When amorphous Ta2O5-Bi2O3-TiO2 (molar ratio 47.6:42.9:9.5) is calculated with r²SCAN with HSE06's shift (remark: a learned potential made the glass), the theoretical E_g (Tauc) is 4.07 eV and the refractive index (633 nm) is 2.263.
When amorphous La0.5Zr0.5O0.7N0.7 is calculated with r²SCAN with HSE06's shift (remark: a learned potential made the glass), the theoretical E_g (Tauc) is 2.96 eV and the refractive index (633 nm) is 2.473.